Computed values

| crystal | case | functional | remark | result |
|---|---|---|---|---|
| complex formation in water (H4SiO4 + [Ti(H3SiO4)(OH)5]²⁻ → [TiO(H3SiO4)2(OH)2]²⁻ + 2 H2O) | ligand, in any protonation state: silicate | PBE0-D3(BJ)/SMD//B3LYP-D4 with 12 explicit outer waters | not checked against measurements, and ωB97M-V/SMD's mean absolute error on binding constants is 2.5 log units | log10(Keq) at T = 25 °C 1.8 |
| reaction of [TiO(H2O)5]²⁺ with C6H6O in water to give [Ti(C6H5O)(OH)(H2O)4]²⁺ and H2O | ligand, in any protonation state: phenolate | ωB97M-V/C-PCM//B3LYP-D4 with no outer waters | not checked against measurements, and ωB97M-V/SMD's mean absolute error on binding constants is 9.3 log units | log10(Keq) at T = 25 °C -2.8 |
| addition of C6H5NO2 to [WO3(OH)]⁻ in water to give [WO2(C6H4NO2)(OH)2]⁻ | ligand, in any protonation state: picolinate | DLPNO-CCSD(T)/CBS//B3LYP-D4 plus ωB97M-V/SMD solvation with no outer waters | not checked against measurements, and ωB97M-V/SMD's mean absolute error on binding constants is 9.3 log units | log10(Keq) at T = 25 °C 4.0 |
| formation of [As(C2H3O2)2(OH)(H2O)] from [As(C2H3O2)(OH)2] and C2H4O2 in aqueous solution | ligand, in any protonation state: acetate | r2SCAN-D4/SMD//B3LYP-D4 with 12 explicit outer waters | not checked against measurements, and ωB97M-V/SMD's mean absolute error on binding constants is 2.5 log units | log10(Keq) at T = 25 °C -5.8 |
| [MoO2(C6H5O2)2](aq) + C6H6O2(aq) = [MoO(C6H4O2)(C6H5O2)2](aq) + H2O | ligand, in any protonation state: catecholate | PBE0-D3(BJ)/SMD//B3LYP-D4 with 12 explicit outer waters | not checked against measurements, and ωB97M-V/SMD's mean absolute error on binding constants is 2.5 log units | log10(Keq) at T = 25 °C -5.2 |
| the aqueous equilibrium [Te(C3H2O4)(OH)5]⁻ + C3H4O4 ⇌ [TeO(C3H3O4)2(OH)3]⁻ + H2O | ligand, in any protonation state: malonate | ωB97M-V/SMD//B3LYP-D4 with 12 explicit outer waters | not checked against measurements, and ωB97M-V/SMD's mean absolute error on binding constants is 2.5 log units | log10(Keq) at T = 25 °C -3.7; standard Gibbs free energy of reaction at 25 °C 21.4 kJ mol⁻¹ |
| addition of C9H7NO to [WO3(OH)]⁻ in water to give [WO2(C9H6NO)(OH)2]⁻ | ligand, in any protonation state: 8-hydroxyquinolinate | r2SCAN-D4/SMD//B3LYP-D4 with no outer waters | not checked against measurements, and ωB97M-V/SMD's mean absolute error on binding constants is 9.3 log units | log10(Keq) at T = 25 °C 3.9 |
| ligand substitution in aqueous medium ([Hf(OH)4(H2O)2] + C3H7NO3 ⇄ [Hf(C3H6NO3)(OH)3(H2O)] + 2 H2O) | ligand, in any protonation state: L-serinate | DLPNO-CCSD(T)/CBS//B3LYP-D4 plus ωB97M-V/SMD solvation with no outer waters | not checked against measurements, and ωB97M-V/SMD's mean absolute error on binding constants is 9.3 log units | log10(Keq) at T = 25 °C 4.0 |
| the aqueous equilibrium [Hf(OH)6]²⁻ + C2H4O3 ⇌ [Hf(C2H2O3)(OH)4]²⁻ + 2 H2O | ligand, in any protonation state: glycolate | PBE0-D3(BJ)/SMD//B3LYP-D4 with 12 explicit outer waters | not checked against measurements, and ωB97M-V/SMD's mean absolute error on binding constants is 2.5 log units; a structure keeps a stray imaginary mode | log10(Keq) at T = 25 °C 11.6 |
| the aqueous equilibrium [Ru(OH)4(H2O)2] + C2H5NO2 ⇌ [Ru(C2H4NO2)(OH)3(H2O)] + 2 H2O | ligand, in any protonation state: glycinate | ωB97M-V/SMD//B3LYP-D4 with 12 explicit outer waters | not checked against measurements, and ωB97M-V/SMD's mean absolute error on binding constants is 2.5 log units | log10(Keq) at T = 25 °C 4.6; standard Gibbs free energy of reaction at 25 °C -26.2 kJ mol⁻¹ |
| the aqueous equilibrium [WO4]²⁻ + C6H6O3 ⇌ [WO3(C6H5O3)(OH)]²⁻ | ligand, in any protonation state: maltolate | DLPNO-CCSD(T)/CBS//B3LYP-D4 plus ωB97M-V/SMD solvation with no outer waters | not checked against measurements, and ωB97M-V/SMD's mean absolute error on binding constants is 9.3 log units | log10(Keq) at T = 25 °C -1.8 |
| ligand substitution in aqueous medium ([Hf(OH)4(H2O)2] + C4H6O5 ⇄ [Hf(C4H3O5)(OH)(H2O)3] + 2 H2O) | ligand, in any protonation state: L-malate | PBE0-D3(BJ)/SMD//B3LYP-D4 with 12 explicit outer waters | not checked against measurements, and ωB97M-V/SMD's mean absolute error on binding constants is 2.5 log units | log10(Keq) at T = 25 °C 11.9 |
| aqueous equilibrium [Hf(OH)4(H2O)2] + H3P2O7⁻ + H⁺ ⇌ [Hf(H2P2O7)(OH)2(H2O)4] | ligand, in any protonation state: pyrophosphate | ωB97M-V/SMD//B3LYP-D4 with no outer waters and a literature proton hydration energy | not checked against measurements, and ωB97M-V/SMD's mean absolute error on binding constants is 9.3 log units | log10(Keq) at T = 25 °C 15.7; standard Gibbs free energy of reaction at 25 °C -89.4 kJ mol⁻¹ |
| ligand substitution in aqueous medium ([Zr(OH)4(H2O)2] + C6H5NO2 ⇄ [Zr(C6H4NO2)(OH)3(H2O)] + 2 H2O) | ligand, in any protonation state: picolinate | ωB97M-V/C-PCM//B3LYP-D4 with no outer waters | not checked against measurements, and ωB97M-V/SMD's mean absolute error on binding constants is 9.3 log units | log10(Keq) at T = 25 °C 11.5 |
| ligand substitution in aqueous medium ([Sn(OH)4(H2O)2] + C10H16N2O8 ⇄ [Sn(C10H12N2O8)(H2O)2] + 4 H2O) | ligand, in any protonation state: ethylenediaminetetraacetate | ωB97M-V/C-PCM//B3LYP-D4 with no outer waters | not checked against measurements, and ωB97M-V/SMD's mean absolute error on binding constants is 9.3 log units | log10(Keq) at T = 25 °C 28.8 |
| [TeO(OH)2(H2O)](aq) + H2O2(aq) = [Te(HO2)(OH)3](aq) + H2O | ligand, in any protonation state: peroxide | ωB97M-V/SMD//B3LYP-D4 with no outer waters | not checked against measurements, and ωB97M-V/SMD's mean absolute error on binding constants is 9.3 log units | log10(Keq) at T = 25 °C -0.2; standard Gibbs free energy of reaction at 25 °C 0.9 kJ mol⁻¹ |
| the aqueous equilibrium [TiO(OH)4]²⁻ + C6H6O ⇌ [TiO(C6H5O)(OH)3]²⁻ + H2O | ligand, in any protonation state: phenolate | LC-ωPBE-D3(BJ)/SMD//B3LYP-D4 with no outer waters | not checked against measurements, and ωB97M-V/SMD's mean absolute error on binding constants is 9.3 log units | log10(Keq) at T = 25 °C 2.9 |
| the aqueous equilibrium [Ta(C2O4)(OH)4]⁻ + C2H2O4 ⇌ [Ta(C2O4)2(OH)2(H2O)]⁻ + H2O | ligand, in any protonation state: oxalate | LC-ωPBE-D3(BJ)/SMD//B3LYP-D4 with no outer waters | not checked against measurements, and ωB97M-V/SMD's mean absolute error on binding constants is 9.3 log units | log10(Keq) at T = 25 °C 5.7 |
| addition of C3H4O4 to [As(C3H2O4)(OH)4]⁻ in water to give [As(C3H3O4)2(OH)4]⁻ | ligand, in any protonation state: malonate | ωB97M-V/C-PCM//B3LYP-D4 with no outer waters | not checked against measurements, and ωB97M-V/SMD's mean absolute error on binding constants is 9.3 log units | log10(Keq) at T = 25 °C -1.6 |
| addition of C7H6O3 to [WO3(OH)]⁻ in water to give [WO2(C7H4O3)(OH)(H2O)]⁻ | ligand, in any protonation state: salicylate | PBE0-D3(BJ)/SMD//B3LYP-D4 with no outer waters | not checked against measurements, and ωB97M-V/SMD's mean absolute error on binding constants is 9.3 log units | log10(Keq) at T = 25 °C 0.4 |
| aqueous-phase substitution reaction [VO(H3SiO4)(OH)(H2O)3]⁺ + H4SiO4 → [VO(H3SiO4)2(H2O)3]⁺ + H2O | ligand, in any protonation state: silicate | ωB97M-V/C-PCM//B3LYP-D4 with no outer waters | not checked against measurements, and ωB97M-V/SMD's mean absolute error on binding constants is 9.3 log units | log10(Keq) at T = 25 °C -0.4 |
| [Pt(OH)4(H2O)2](aq) + C5H8O2(aq) = [Pt(C5H7O2)(OH)3(H2O)2](aq) + H2O | ligand, in any protonation state: acetylacetonate | PBE0-D3(BJ)/SMD//B3LYP-D4 with no outer waters | not checked against measurements, and ωB97M-V/SMD's mean absolute error on binding constants is 9.3 log units | log10(Keq) at T = 25 °C 8.5 |
| reaction of [Ge(OH)5]⁻ with C3H6O3 in water to give [Ge(C3H4O3)(OH)3]⁻ and 2 H2O | ligand, in any protonation state: L-lactate | r2SCAN-D4/SMD//B3LYP-D4 with no outer waters | not checked against measurements, and ωB97M-V/SMD's mean absolute error on binding constants is 9.3 log units | log10(Keq) at T = 25 °C 11.1 |
| the aqueous equilibrium [Ge(HPO4)(OH)4]²⁻ + H3PO4 ⇌ [Ge(HPO4)(H2PO4)(OH)3(H2O)]²⁻ | ligand, in any protonation state: phosphate | LC-ωPBE-D3(BJ)/SMD//B3LYP-D4 with no outer waters | not checked against measurements, and ωB97M-V/SMD's mean absolute error on binding constants is 9.3 log units | log10(Keq) at T = 25 °C 7.1 |